Computed values

| crystal | case | functional | remark | result |
|---|---|---|---|---|
| GeH(SiH3)2-GeH3 + H2O2 reaction in water (Ge-Ge bond oxidation, SiGe cluster model) | 3 additional explicit water molecules, 1 M etchant, single-step oxidation | PBE0-D3(BJ)/SMD//B3LYP-D4 | this method missed its lab check | Gibbs energy of the reactant complex relative to the separated reactants (25 °C) 28.5 kJ/mol; Gibbs energy of the transition state relative to the separated reactants (2 Ge-O bonds form, Ge-Ge breaks, O-O breaks and 4 H transfers, 25 °C) 159.3 kJ/mol; Gibbs energy of the product complex relative to the separated reactants (25 °C) -302.4 kJ/mol |
| reaction of Si(OH)3-OPO(OH)2 (phosphosilicate glass model cluster) with H3PO4 in water to break the Si–O bond | plus 3 explicit H2O, etchant conc. 1 M, proceeding associatively | r2SCAN-D4/SMD//B3LYP-D4 | this method missed its lab check | Gibbs energy of the reactant complex relative to the separated reactants (25 °C) -20.9 kJ/mol; Gibbs energy of the first transition state relative to the separated reactants (Si-O forms, 25 °C) 9.5 kJ/mol; Gibbs energy of the intermediate relative to the separated reactants (adduct, 25 °C) 4.3 kJ/mol; Gibbs energy of the second transition state relative to the separated reactants (Si-O breaks, 25 °C) 12.2 kJ/mol; Gibbs energy of the product complex relative to the separated reactants (25 °C) -15.6 kJ/mol |